1. Ni4CuGa3(1 1 1) [Im-3m, #229], no spin: DFT-r2SCAN surface formation energy 1.75 J/m^2
2. Ta3O6N(1 0 0) [Pa-3, #205]: DFT-r2SCAN surface formation energy 0.78 J/m^2
3. Mg11Zn4VS16(1 0 0) [I4/mmm, #139]: DFT-r2SCAN surface formation energy 0.42 J/m^2
4. rubidium tetrachloroaurate(III) [C2/c, #15], (1 0 1) surface plane: r²SCAN+rVV10 surface formation energy 0.22 J/m^2
5. Ni6CuZnN2(1 0 0) [Pm-3m, #221]: DFT-r2SCAN surface formation energy 1.61 J/m^2
6. ZrAl2Si [Pmma], (101) surface: DFT-r2SCAN surface formation energy 1.25 J/m^2
7. orthorhombic tungsten(IV) oxide(1 0 0): DFT-r2SCAN surface formation energy 1.74 J/m^2
8. GaSi2C4P(0 0 1) [I-42m, #121]: DFT-r2SCAN surface formation energy 2.31 J/m^2
9. PtSnGe2As4 [I-42m], (110) surface: r²SCAN+rVV10 surface formation energy 0.50 J/m^2
10. LiLa3SiS7(10-10) [P63, #173], another cut: DFT-r2SCAN surface formation energy 0.69 J/m^2
11. ordered NaBa1.5Ca2.5B3N6(1 0 1) [P2/m, #10]: DFT-r2SCAN (remark: may be polar) surface formation energy 1.12 J/m^2
12. LaPd3Si [P4mm], (111) surface: DFT-r2SCAN surface formation energy 1.17 J/m^2